First-principles data

DFT (PBEsol) gives HfMoNbN3 (Imm2) (at 16 GPa) an average DOS within approximately ±0.2 eV of the Fermi level of 0.383 states/eV per atom.

DFT (LDA) gives Cd4Ca4As3PCl4 (P-6m2, hexagonal) (-0.5% isotropic strain within the (0001) plane) a calculated bandgap energy of 0.00 eV.